HSE06 predicts that Al on Si's site next to S on O's site in alpha-quartz SiO2 in P3221 (charge 0, spin 1/2, about C1 symmetry, nucleus: O with 2 Si at 1.62 Å, 3.11 Å from the atom with the most spin) has a principal ¹⁷O hyperfine value (smallest in size) of -7.44 MHz, a principal ¹⁷O hyperfine value (middle in size) of -7.46 MHz, a principal ¹⁷O hyperfine value (largest in size) of -16.9 MHz and a core-polarization part of the isotropic ¹⁷O hyperfine coupling of 2.25 MHz.
HSE06 predicts that an Ag–H defect pair (Ag_Si–H_i) in diamond cubic elemental silicon (charge 0, spin 1, about C3v symmetry, nucleus: Si with 1 H at 1.49 Å and 3 Si at 2.33 Å, 4.29 Å from the atom with the most spin) (remark: not fully relaxed) has a net spin on the atom (in its Voronoi cell) of 0.004 electrons, a net s spin on the atom (in its PAW sphere) of -0.001 electrons, a net p spin on the atom (in its PAW sphere) of 0.001 electrons and a net d spin on the atom (in its PAW sphere) of 0.001 electrons.
PBEsol ΔSCF on r2SCAN+rVV10 geometries predicts that a surface Co atom (bonded to 9 Co, and to O of the adsorbate; 0.2 Å above the adsorbate-free surface's top heavy atom) beside intact adsorbed MeSO3H on pristine Co(0001) (1.19 nm⁻² coverage) (remark: its lab check passed, but had no case like this; at best metastable, as a reacted form is lower; about the mean of a spin-split line) has a core-level Co 2p3/2 binding-energy shift (relative to the substrate's own line) of -0.16 eV.
RPBE-D3(0) on r2SCAN+rVV10 geometries predicts that one HCl molecule on free-standing monolayer h-BN with a triangular 16-atom hole (ten B and six N) whose 12 rim atoms are replaced by O (the relaxed defect's two sides differ, and one is called the upper) (remark: r2SCAN+rVV10 missed its lab check on the few such cases measured; partly strain, at r2SCAN+rVV10's lattice constant; only a gas that has settled in a well meets a barrier) has an energy relative to the free gas (at the transition state for passing through) of -0.209 eV.
binary-encounter-Bethe (BEB) theory on G0W0 levels//ωB97X-D3(BJ) predicts that gaseous MoO2Br2 (name: dibromodioxomolybdenum) (remark: not checked against measurements) has a total electron-impact ionization cross section at 100 eV of 14.5 Å², a total electron-impact ionization cross section at 200 eV of 11.7 Å², a total electron-impact ionization cross section at 500 eV of 6.92 Å² and a total electron-impact ionization cross section at 1000 eV of 4.22 Å².
rev-vdW-DF2 gives HCHO on CO-precovered Mo(110) (12.5 CO/nm²) (cell cross-section 1.12 nm^2) (remark: this method missed its lab check on clean surfaces) an adsorption energy (negative if bound) of -1.01 eV and a change in adsorption energy from the clean surface (positive if weaker) of 1.38 eV.
binary-encounter-Bethe (BEB) theory on G0W0 levels//ωB97X-D3(BJ) predicts that gaseous SiMe3Cl (name: chlorotrimethylsilane) (remark: not checked against measurements) has an electron energy at the peak of the ionization cross section of 69 eV.
GGA-PBEsol predicts that RuAl(110)/α-quartz SiO2(0001) CSL heterointerface (O-terminated SiO2) with interstitial H (one impurity atom per 1.26 nm², near-coincidence match of 10:6 surface cells, in-plane rotation 0°, misfit accommodated by straining SiO2 1.1% and -1%) (remark: not checked against measurements; an idealized interface, with no sites tried inside the SiO2; the partner has distorted; the interface was relaxed in a higher electronic state) has a segregation energy from an interstitial site in bulk RuAl (negative if bound) (most stable site) of -1.01 eV.
r2SCAN+rVV10 gives the reaction Si-O + HF → Si-F + H-O of one molecule with one Si-O bond in vitreous La2Si2O7 (at one 1.61 Å bond picked as typical, with the attacked Si bonded to 4 O, and the leaving O to 1 Si and 3 La at angles of 94°, 96° and 145° to the bond, with the molecule beside it, before it reacts) (remark: a learned potential made the glass; other bonds change too) a distance from the attacked Si to the leaving O of 1.61 Å, a distance from the attacked Si to the molecule's F of 3.62 Å, a distance from the molecule's F to the transferred H of 1.04 Å and a distance from the leaving O to the transferred H of 3.20 Å.
r2SCAN+rVV10 predicts that the etch step F2(g) → F (on 1 Ge) + F (on 1 Si) (F2 breaking its F-F bond) on Si0.5Ge0.5(100)-p(2×2) buckled-dimer surface, no adsorbates (supercell cross-section 1.22 nm²) (remark: its k-points omit Γ, so the gap may be too wide; one random arrangement of the alloy) has a highest occupied level of the slab (before the step, relative to vacuum) of -5.29 eV and a lowest unoccupied level of the slab (before the step, relative to vacuum) of -4.72 eV.
RPBE//rev-vdW-DF2 predicts that the reaction Rh(Cp)* + H* → Rh* + CpH* on Rh(100) (remark: this method puts whole depositions too far uphill) has a reaction energy (each species adsorbed separately) of 0.79 eV.
r²SCAN predicts that an O atom (bonded to 3 In; 3.30 Å from the defect) at an O vacancy (charge +2; the missing O was bonded to 4 In; nearest metals In at 2.2 Å, In at 2.5 Å, In at 2.6 Å, In at 2.7 Å and In at 3.1 Å) in a-In–Ga–Zn–O with cation ratio In:Ga:Zn = 3:1:1 (remark: not checked against measurements; a learned potential made the glass; without the cell's charged background, about 0.2 eV higher per unit of positive charge; with the core hole its sign may differ) has an initial-state O 1s binding-energy shift (relative to its element's mean in the defect-free film) of 0.06 eV and an initial-state O 1s binding-energy shift (relative to the same atom without the defect) of 0.21 eV.
GGA-PBEsol predicts that Ti substituting for Ru at the coincidence interface of RuAl(110) with N-terminated TiN(111) (one solute atom per 1.64 nm², matched at 13:21 surface cells, rotated by 11.3°, TiN strained by 1.7% and -1.2%) (remark: the same calculation in r2SCAN missed its lab check; an idealized interface, with no sites tried inside the TiN) has a Rice-Wang change in the work of separation per solute atom (negative if embrittling) (solute on the TiN fracture surface) of -1.41 eV.
PBEsol ΔSCF on r2SCAN+rVV10 geometries predicts that a C atom (in C9H24N3Zr; bonded to 3 H and C; one of 3 alike) of the adsorbed product of the step O-H* + Zr(NEtMe)4 → O-Zr(NEtMe)3* + HNEtMe on hydroxylated hexagonal La2O3(0001), with 10.0 OH per nm² (coverage 0.83 per nm²) (remark: its lab check passed, but had no case like this; one of several forms of this termination; the surface is metastable, as it has a lower form; the product may have lower forms; a little less sure, as it converged slowly) has a core-level C 1s binding energy (from the vacuum level of the adsorbate-free surface, calibrated to one measured line) of 288.80 eV.
B2GP-PLYP-D3(BJ)//ωB97X-D3(BJ) predicts that gaseous TiCl3(Me-amd) (name: trichloro(N,N'-dimethylacetamidinato)titanium) (remark: not checked against measurements) has a vertical ionization energy of 8.77 eV, an adiabatic ionization energy of 8.22 eV, a vertical electron affinity of 1.37 eV, an adiabatic electron affinity of 1.90 eV and an anion vertical detachment energy of 2.34 eV.
binary-encounter-Bethe (BEB) theory on G0W0 levels//ωB97X-D3(BJ) gives gaseous GaF3(thf) (name: trifluoro(tetrahydrofuran)gallium) (remark: not checked against measurements) an electron energy at the peak of the ionization cross section of 96 eV.
r²SCAN gives the Cl-F pair (both atoms off-center substitutionals on Ru sites) in Ru in P6_3/mmc, hexagonal (96-site supercell, 4.37 Å apart, on lattice sites 4.27 Å apart, sharing no host neighbours, Cl beside 3 Ru, F beside 3 Ru) a shortest F-Ru distance of 2.15 Å and a displacement of F off the lattice site of 0.74 Å.
r²SCAN predicts that HfC in Fm-3m (in tension along [100], other stresses relaxed) (remark: past the first instability in r2SCAN) has a stiffness of the softest long-wavelength acoustic wave (at 10% tensile strain) of 95.9 GPa and a stiffness of the softest long-wavelength acoustic wave (at 15% tensile strain) of 44.2 GPa.
r²SCAN gives a Na–H defect pair (Na_Sr–H_i) in tetragonal strontium titanium trioxide (defect charge of 0) (remark: such values missed their lab check) an initial-state O 1s binding-energy shift from the perfect crystal (mean over 2 atoms 3.2 Å from the defect's centre) of 0.01 eV, an initial-state O 1s binding-energy shift from the perfect crystal (one atom 3.5 Å from the defect's centre) of 0.01 eV, an initial-state O 1s binding-energy shift from the perfect crystal (mean over 2 atoms 4.2 Å from the defect's centre) of 0.08 eV and an initial-state O 1s binding-energy shift from the perfect crystal (mean over 2 atoms 4.6 Å from the defect's centre) of 0.27 eV.
PBEsol on r2SCAN geometries gives an N vacancy (in the electrode's outer plane; nearest its centre are Ti at 2.2 Å, Ti at 2.2 Å and Ti at 2.2 Å) in a stack of monoclinic HfO2(010) between TiN(001) electrodes (remark: atoms' shifts narrowly missed their lab check; one small model of the interface; the stack has a lower, rebuilt form) an initial-state Ti 2p binding-energy shift caused by the defect (mean over 2 atoms 2.2 Å from the defect's centre, the 3rd highest in value of 3 sorts there) of -0.29 eV, an initial-state Ti 2p binding-energy shift caused by the defect (mean over 2 atoms 2.2 Å from the defect's centre, the 2nd highest in value of 3 sorts there) of -0.21 eV, an initial-state Ti 2p binding-energy shift caused by the defect (one atom 2.2 Å from the defect's centre, the highest in value of 3 sorts there) of -0.11 eV, an initial-state N 1s binding-energy shift caused by the defect (one atom 2.8 Å from the defect's centre) of -0.02 eV, an initial-state O 1s binding-energy shift caused by the defect (one atom 2.9 Å from the defect's centre) of 0.15 eV and an initial-state N 1s binding-energy shift caused by the defect (one atom 2.9 Å from the defect's centre) of 0.07 eV.
ωB97X-D3(BJ) predicts that gaseous Fe(CO)4(PF3)⁺ (doublet, cation of: tetracarbonyl(trifluorophosphine)iron) has a Fe-C distance (center to ligand) of 1.889 Å, a Fe-P distance of 2.215 Å, a smallest C-Fe-C angle of 89 degrees, a largest C-Fe-C angle of 169 degrees, a smallest C-Fe-P angle of 95 degrees and a largest C-Fe-P angle of 96 degrees.
rev-vdW-DF2 gives the band of the antisymmetric Mo-O stretch of O bonded to Ir and Mo (one mode per cell) at the reacting site after the step MoO2Cl2 → MoO2Cl* + Cl* on bare Ir(111) surface (supercell cross-section 1.0 nm²) (remark: not checked against measurements; the product may have lower forms) an infrared intensity (per cell, field normal to the surface) of 0.0 km/mol.
r²SCAN predicts that Au migration by the vacancy mechanism in Ti2CN in I41/amd (an ordered alloy, on Ti's site, paired with a vacancy of Ti) (remark: this method missed its lab check; diffusion in real samples may be far faster) has an activation energy of diffusion with equilibrium vacancies (against bulk Ti) of 8.25 eV.
HSE06 gives a Si–O defect pair (Si_Zr–O_i) in baddeleyite (zirconium(IV) oxide) (charge -1, spin 1/2, about C1 symmetry, nucleus: O with 1 O at 1.99 Å and 3 Zr at 2.16 to 2.17 Å, 1.99 Å from the atom with the most spin) (remark: this charge is never the stable one) an isotropic ¹⁷O hyperfine coupling a of -65.8 MHz, an axial ¹⁷O hyperfine coupling b (A∥ = a + 2b) of -77.2 MHz, a quadrupole coupling eQVzz/h of ¹⁷O of -6.14 MHz, a field-gradient asymmetry η of 0.14, a net spin on the atom (in its Voronoi cell) of 0.469 electrons and a net s spin on the atom (in its PAW sphere) of 0.011 electrons.
PBEsol ΔSCF on HSE06 geometries gives an O atom (bonded to 4 Hf at 2.11 to 2.59 Å; 4.5 Å from the defect's centre; 3.4 Å into the amorphous HfO2 from the other interface) at an O vacancy (charge +1; spin moment 1 μB; 4.1 Å into the amorphous HfO2 from the interface) in a stack of amorphous HfO2 on amorphous Al2O3 (remark: atoms' shifts narrowly missed their lab check; one small model of the interface; includes a wider rearrangement of the stack) an initial-state part of the O 1s shift (relative to the mean line inside the amorphous HfO2 without the defect) of 0.05 eV and a final-state (screening) part of the O 1s shift (relative to the mean line inside the amorphous HfO2 without the defect) of -0.15 eV.
collision-limit rate theory on PBE0-D3(BJ)//ωB97X-D3(BJ) predicts that the reaction Co(acac)2 + CH3OH → Co(CH3O)(acac) + Hacac in the gas phase (Hacac: acetylacetone (enol), acac: acetylacetonate) (remark: the same calculation in ωB97M-V missed its lab check on rates; no saddle was found, and the real rate may be far lower) has a log10 of an upper bound on the rate constant in cm³ molecule⁻¹ s⁻¹ (100 °C, high-pressure limit) of -23.6, a log10 of an upper bound on the rate constant in cm³ molecule⁻¹ s⁻¹ (200 °C, high-pressure limit) of -20.1, a log10 of an upper bound on the rate constant in cm³ molecule⁻¹ s⁻¹ (300 °C, high-pressure limit) of -17.9 and a log10 of an upper bound on the rate constant in cm³ molecule⁻¹ s⁻¹ (400 °C, high-pressure limit) of -16.3.
TASK gives an O vacancy with added 2 H near the interface of SiO2 on the polar faces of GaN (0.7 Å into the amorphous SiO2 from interface 1, the Ga face, (0001), of GaN against SiO2) (remark: one site in one model; a metastable level in HSE06; the passivant doesn't stay bonded at the defect; the same calculation in HSE06 missed its lab check) a transition level above valence band of GaN (+4/+3) of 1.32 eV.
LAK on r2SCAN geometries gives a Zn atom (bonded to 4 O; 2.98 Å from the defect) at an O vacancy with one H 3.5 Å away (charge -1; as H on metal; the missing O was bonded to 1 In and 3 Zn; the metals nearest to the vacant site are In at 1.6 Å, Zn at 1.9 Å, Zn at 2.6 Å, Zn at 2.6 Å and Zn at 3.0 Å) in a-InZnO (In:Zn = 1:5) (remark: such values missed their lab check; a learned potential made the glass; metals trap two of the electrons, and in HSE06 such forms are almost never as stable as charge +1; includes a lasting rearrangement of the glass) a quadrupole coupling C_Q of ⁶⁷Zn of -22.9 MHz.
harmonic transition-state theory on rev-vdW-DF2 gives Si3H8* dissociation to SiH3SiH2SiH2* and H* on the Co/Si-terminated CoSi(100) surface at a preadsorbed CO coverage of 3.4 nm⁻² (cell cross-section 1.17 nm^2) (remark: this method missed its lab check on clean surfaces' barriers; an adsorbate has partly split) a log10 of the backward rate constant in s⁻¹ (300 °C, per site at unit coverages) of 6.8.
r²SCAN gives the recoil ejection of Al(NH2) from the surface of AlN(10-10) terminated by one NH2 per surface Al atom and one H per surface N atom (Al(NH2) with 3 Al-N bonds to the surface given a translational kick straight out along the normal, its Al starting 2.49 Å under the highest atom, in a 0.93 nm² cell at 0 K) (remark: not checked against measurements) a frozen-atom removal energy (to take neutral Al(NH2) far away with every atom frozen) of 9.64 eV.
HSE06 gives a B substitutional on N in orthorhombic tritantalum pentanitride in Cmcm (substitutional on Wyckoff site 4c, surrounded by 4 tantalum atoms at a mean 2.14 Å, atoms taken from and returned to the pure elements) (remark: a lower state may be missing; not checked against measurements) a formation energy with Fermi level at valence band top (charge +4) of -4.50 eV.
optB88-vdW on rev-vdW-DF2 geometries gives an ordered monolayer of the amine C18H39N (R-NH2 → RNH2*, R = octadecyl) on bare β-Ga2O3(010) (remark: this kind of calculation missed its lab check; at one density or more, includes a rearrangement of the surface) a packing density with the lowest energy per molecule (out of 1.46, 2.91 and 4.37) of 1.46 molecules/nm².